First-principles data

[PBE+D3(BJ)] BiSbSe4 in P-6m2: density of states within about 0.2 eV of the Fermi energy = 0.682 states/eV per atom
[PBEsol] LiBiTa2N4 in I-4m2: density of states within about 0.2 eV of the Fermi energy = 0.338 states/eV per atom
[PBE] Sc₃CoBC₃ in Cm, -1.5% [100] uniaxial strain: density of states within about 0.2 eV of the Fermi energy = 0.507 states/eV per atom, strain energy Es = 2.374 meV per atom, uniaxial tensile stress (negative in compression) = -3.904 GPa
[MS2] ZrNi in P4/nmm, at 7.5 GPa: density of states within about 0.2 eV of the Fermi energy = 0.958 states/eV per atom
[MS2] tetragonal tungsten disilicide: density of states within about 0.2 eV of the Fermi energy = 0.080 states/eV per atom
[SCAN] LaBiFe₂O₆ in R32, at 7.5 GPa: density of states within about 0.2 eV of the Fermi energy = 0.329 states/eV per atom, near-EF spin polarization = -49.96 %, maximum site-projected spin moment = 3.483 μB
[LDA] ordered Mg₀.₅Cd₀.₅Te in P4/mmm: density of states within about 0.2 eV of the Fermi energy = 0.281 states/eV per atom, average Fermi velocity = 4.639 10⁵ m/s
[PBE] K₄Cd₂CS₂ in P4/mmm: density of states within about 0.2 eV of the Fermi energy = 0.511 states/eV per atom
[BLYP] B1 zirconium nitride: density of states within about 0.2 eV of the Fermi energy = 0.359 states/eV per atom, average Fermi velocity = 9.622 10⁵ m/s
[optB86b-vdW] CoAg₂Al in P3m1, at 10 GPa: density of states within about 0.2 eV of the Fermi energy = 0.597 states/eV per atom, average Fermi velocity = 4.243 10⁵ m/s, near-EF spin polarization = -15.94 %, maximum site-projected spin moment = 0.708 μB
[PBE] TiFe₃O₆ in R3: density of states within about 0.2 eV of the Fermi energy = 0.605 states/eV per atom, near-EF spin polarization = -61.38 %, maximum site-projected spin moment = 3.595 μB
[r2SCAN] chromium in Im-3m (remark: doubtful): density of states within about 0.2 eV of the Fermi energy = 0.584 states/eV per atom, average Fermi velocity = 5.571 10⁵ m/s
[PBE] AuInSn₃ in Cc: density of states within about 0.2 eV of the Fermi energy = 0.433 states/eV per atom
[PBE] BaPbO₂S in P4/mmm (remark: doubtful): density of states within about 0.2 eV of the Fermi energy = 0.277 states/eV per atom
[PBEsol] D019 V3Sn in P63/mmc: density of states within about 0.2 eV of the Fermi energy = 1.309 states/eV per atom
[PBE] CoNi₃Ge₂Si₂ in Pm: density of states within about 0.2 eV of the Fermi energy = 0.305 states/eV per atom
[LAK] Hf₂Nb₂TaC₅ in R3m: density of states within about 0.2 eV of the Fermi energy = 0.261 states/eV per atom
[PBE+D3] bct Sn in I4/mmm: density of states within about 0.2 eV of the Fermi energy = 0.524 states/eV per atom, average Fermi velocity = 15.33 10⁵ m/s
[PBEsol] FeCo₅ in P2/m: density of states within about 0.2 eV of the Fermi energy = 1.039 states/eV per atom, near-EF spin polarization = -65.14 %, maximum site-projected spin moment = 2.436 μB
[r2SCAN] AlMo in P3m1: density of states within about 0.2 eV of the Fermi energy = 0.837 states/eV per atom
[TPSS] PdIn in P-3m1: density of states within about 0.2 eV of the Fermi energy = 0.418 states/eV per atom
[PBEsol] TiTaAl6 in P4/mmm: density of states within about 0.2 eV of the Fermi energy = 0.277 states/eV per atom
[PBEsol] CsAgF3 perovskite in I4/mcm: density of states within about 0.2 eV of the Fermi energy = 0.221 states/eV per atom
[LDA (VWN)+SOC] fluorite-type AuIn₂: density of states within about 0.2 eV of the Fermi energy = 0.350 states/eV per atom, average Fermi velocity = 10.90 10⁵ m/s